Simulation summary

We ran r²SCAN on an O atom (bonded to 1 In and 2 Ga; 2.64 Å from the defect) at an O vacancy holding one H (charge -1; as H on metal; the missing O was bonded to 2 In and 1 Ga; nearest metals Ga at 1.8 Å, In at 2.2 Å, In at 2.2 Å, Ga at 3.4 Å and In at 3.5 Å) in a-In–Ga–Zn–O with cation ratio In:Ga:Zn = 2:3:1 (remark: such values missed their lab check; a learned potential made the glass; it may ionize in a larger cell; metals trap two of the electrons, and in HSE06 such forms are almost never as stable as charge +1; includes a lasting rearrangement of the glass) and found that its oxygen-17 quadrupolar coupling C_Q is 5.27 MHz and its η (EFG) is 0.22.
We ran r²SCAN on an O atom (bonded to 1 In and 2 Ga at 1.84 to 2.42 Å) in low-density amorphous structure of InGaZnO$_4$ at 4.75 grams per cubic centimetre (quenched, defect-free, sample ID 1) (remark: such values missed their lab check; a learned potential made the glass) and found that its oxygen-17 quadrupolar coupling C_Q is 4.88 MHz and its η (EFG) is 0.59.